bismuth scandate (BiScO$_{3}$) (Pnma, no. 62) was studied in AM05 (remark: doubtful: it includes the strain energy of another functional's geometry), where its formation energy per atom equals -2.41 eV per atom.
ordered Mg$_{0.5}$Cd$_{0.25}$Zn$_{0.25}$O (P3m1, no. 156) (+2.4% isotropic strain within the (11-20) plane) was studied in LDA, where its atomic volume equals 12.8 A^3/atom.
MgNiO$_{2}$ (C2/m, no. 12) (-0.75% isotropic strain within the (001) plane) was studied in PBE (remark: doubtful), where its largest local magnetic moment (spin contribution) equals 1.445 Bohr magnetons, its strain energy E$_{s}$ equals 1.133 meV per atom and its mean biaxial stress (tension positive) equals -2.655 GPa.
ordered GaSe$_{0.5}$S$_{0.5}$ (P-6m2, no. 187) was studied in revPBE+D3(BJ), where its atomic volume equals 22.5 A^3/atom.